* AlN(0001), with NH2 on three in four of the top Al atoms and NH3 on the rest, Cl atom (no bond to the surface; accepting 3 H bonds from N) of reacted HCl (split into Cl (with no bond to the surface) and H (on N)), coverage 1.00 per nm²: r2SCAN ΔSCF on r2SCAN+rVV10 geometries (remark: not checked against measurements; the slab has an unscreened polarization field; other products may be lower) core-level Cl 2p3/2 binding-energy shift (relative to Cl bonded to H in gaseous HCl) -6.62 eV, initial-state part of the Cl 2p3/2 shift (relative to Cl bonded to H in gaseous HCl) -4.21 eV, final-state (screening) part of the Cl 2p3/2 shift (relative to Cl bonded to H in gaseous HCl) -2.41 eV